Calculated properties

Compound, Space group, System, Theory, Remark, "Binding energy Eb between the vacancy and the He interstitial (zero-point vibrations omitted, positive if binding is favourable) [eV]", "Eb(He–vacancy) for interstitial He (positive = bound, incl. r²SCAN ZPE) [eV]"
palladium silicide, P-62m, "V_Pd–He complex, the lowest of the inequivalent Pd sites, He next to 5 Si and 12 Pd", PBEsol on rescaled r2SCAN geometries, not checked against measurements, 1.73, 1.73
AlOs, Pm-3m, "V_Al–He complex, He next to 7 Al and 7 Os, one Os atom moved from its own site to a site of Al", PBEsol on rescaled r2SCAN geometries, "not checked against measurements; the lone vacancy reconstructs, with one Os atom moved from its own site to a site of Al", 3.24, 3.25